crystal  space group  case  theory  remark  result
amorphous phase of In-Ga-Zn-O with 3:1:1 cation stoichiometry  -  Ga atom (bonded to 6 O; to 5 O without the defect; 3.98 Å from the defect) at an O vacancy with one H 2.2 Å away (charge -1; as H on metal; the missing O was bonded to 4 In; the metals nearest to the vacant site are In at 1.8 Å, In at 2.0 Å, In at 2.4 Å, In at 2.6 Å and In at 3.7 Å)  HSE06 on r2SCAN geometries  such values missed their lab check; a learned potential made the glass; it may ionize in a larger cell; metals trap two of the electrons, and in HSE06 such forms are almost never as stable as charge +1  ⁷¹Ga C_Q -12.3 MHz
a single Ag adatom at a close-packed step of Nb(110)  -  -  PBEsol  -  nearest-neighbour distance to Nb at the foot of the step 2.70 Å; q_Bader at the step foot -0.54 e; magnitude of the Hirshfeld spin moment at the step's foot 0.00 μ_B
amorphous ternary oxide containing gallium and zinc in a mole ratio of 1 to 1  -  Ga atom (with a share of the trapped electrons; neighbours O at 1.92, 1.92 and 2.07 Å; nearest metal Zn at 2.36 Å; 3.43 Å from the defect) at interstitial H (charge -1; as a hydroxyl; nearest metals Ga at 2.4 Å, Zn at 2.5 Å, Zn at 2.5 Å, Ga at 2.8 Å and Ga at 3.0 Å)  LAK ΔSCF on r2SCAN geometries  not checked against measurements; a learned potential made the glass; metals trap two of the electrons; without the cell's charged background, about 0.2 eV higher per unit of positive charge  Ga 2p BE shift vs. mean Ga BE of the defect-free film -0.63 eV
free-standing rutile (P42/mnm) GeO2(110) slab with 4 cation layers  -  2 by 1 cell, each surface having taken up 2 NH3 for every 36 Å²  one-shot HSE06 on r2SCAN+rVV10 orbitals and geometries  not checked against measurements; sensitive to the arrangement of H  ionization potential change ΔI compared with the bare slab (bulk valence band top to vacuum level, both faces averaged) -2.66 eV
gas-phase dissociative electron attachment e⁻ + Zr(tBu)(OMe)3 → Zr(tBu)(OMe)2 + OCH3⁻  -  -  PBE0-D3(BJ)//ωB97X-D3(BJ)  not checked against measurements  thermochemical threshold at 0 K 3.47 eV
C on Si's site near the interface of nitrided SiO2 on the polar faces of 4H-SiC  -  1.9 Å into the amorphous SiO2 from interface 2, the C face, (000-1), of 4H-SiC against nitrided SiO2, at a site bonded to 4 O  HISS  one site in one model; includes a wider rearrangement of the stack; its rebonding leaves an atom further out short of a bond; involves a charge that breaks a bond of the interface's own; not converged with the cell's size; the same calculation in HSE06 missed its lab check  effective correlation energy U (negative for negative-U behavior), charge state 0 1.23 eV; effective correlation energy U (negative for negative-U behavior), charge state -1 0.42 eV
anatase TiO2  -  Al substituting for Ti next to Y substituting for Ti, charge -1, spin 1/2, about Cs symmetry, nucleus: O with 3 Ti at 1.92 to 2.00 Å, 2.69 Å from the atom with the most spin, mean of 2 alike  r2SCAN on HSE06 geometries  this charge is never the stable one; the sign means little, as η is near 1  ¹⁷O quadrupolar coupling constant CQ -0.98 MHz
surface step CH2C(O)CHC(CH)O* + O* → CHC(O)CHC(CH)O* + OH* on the (100) face of iridium  -  -  harmonic transition-state theory on optB88-vdW//rev-vdW-DF2  the same calculation in rev-vdW-DF2 missed its lab check on barriers  base-10 logarithm of the per-site forward rate constant in s⁻¹ at 200 °C and unit coverages 1.3; base-10 logarithm of the per-site forward rate constant in s⁻¹ at 300 °C and unit coverages 3.3; base-10 logarithm of the per-site forward rate constant in s⁻¹ at 400 °C and unit coverages 4.8; log10 of the site-normalized backward rate constant in s⁻¹ at unit coverages, 300 °C 2.5
amorphous ternary oxide containing indium and zinc in a mole ratio of 2 to 1  -  O atom (of a hydroxyl; neighbours In at 2.17 Å (which has 5 O), In at 2.19 Å (6 O); H at 0.991 Å; 0.99 Å from the defect) at interstitial H (charge +1; as a hydroxyl; nearest metals In at 2.4 Å, In at 2.7 Å, In at 2.8 Å, In at 2.9 Å and In at 3.3 Å)  LAK with a full core hole on r2SCAN geometries  such values missed their lab check; a learned potential made the glass  E_onset(with defect) − E_onset(without defect) for the same atom's O K-edge absorption 1.75 eV; O K-edge XAS centroid shift vs. the same atom in the defect-free structure 0.98 eV
h-BN  P6_3/mmc  Be substituting for B, at the measured lattice, charge -1, atom: N with 2 B at 1.40 Å and 1 Be at 1.55 Å, 1.5 Å from the defect  HSE06 ΔSCF on r2SCAN geometries  such values missed their lab check  ΔBE(N 1s) vs. defect-free bulk -2.53 eV
zinc-blende BP  -  Bi substituting for B  HSE06  spin-orbit coupling matters here, and is left out  charge-state transition level (2+/+) referenced to the VBM 0.83 eV; charge-state transition level (2+/+) under the CBM 1.13 eV; charge-state transition level (+/0) referenced to the VBM 1.30 eV; charge-state transition level (+/0) under the CBM 0.66 eV
Si0.5Ge0.5(100)-(2×1), with one Cl on each dimer atom  -  O atom (bonded to 2 Si of the surface; O-surface Si 1.62 to 1.63 Å) of reacted O3 (split into 2 × O (on Si) and O (on Ge and Si)), coverage 0.82 per nm²  r2SCAN+rVV10  one random arrangement of the alloy; other products may be lower  height z (z = 0 at the top heavy atom of the adsorbate-free surface) -1.5 Å
tetragonal IrO2  P4_2/mnm  In substituting for Ir, Δμi ≤ 0 and vacancy E_f ≥ 0 as the only bounds on the rich limits, no limits from other compounds  PBEsol on r2SCAN geometries  not checked against measurements  solution energy of In under Ir-rich conditions, relative to bulk In -1.27 eV; solution energy of In under O-rich conditions, relative to bulk In -3.93 eV
InP  -  Cr substituting for In, defect conc. 1E20/cm³, zero charge, 3 unpaired e⁻  PBEsol (partly with r2SCAN force constants) + T-matrix and Boltzmann transport  the same calculation in r2SCAN missed its lab check; leaves out scattering by the defect's spin or reorientation; rough, as its electronic state depends on the k-points; sensitive to a small gap between the defect's levels  phonon thermal conductivity at 300 K with the defect's mass mismatch but unchanged force constants 33.9 W/m·K; lattice thermal conductivity at 300 K with defect scattering from force-constant changes only 13.2 W/m·K
bromine at the coincidence-lattice interface of copper (111) with the nitrogen-terminated (111) face of TiN  -  interfacial solute density of one atom per 0.66 nm², 4:3 surface cells in coincidence at 30°, TiN side strained by -2.4% and -2.4%  r2SCAN  this method missed its lab check; an idealized interface, with no sites tried inside the TiN  ΔW_sep per solute atom (Rice-Wang), solute on the TiN fracture surface, negative for embrittlement -3.94 eV; shift in the work of separation per unit interface area due to segregation, for cleavage leaving the solute on TiN -0.95 J m⁻²
Zr-doped wurtzite ZnO with Zr on 4.17% of cation sites and charge-compensating vacancies on 4.17% of cation sites  -  unstressed, disorder represented by a single Zn44Zr2O48 quasirandom cell  HSE06  not checked against measurements  static relative permittivity εr normal to c at constant strain 8.55; static k value along c at fixed strain 10.37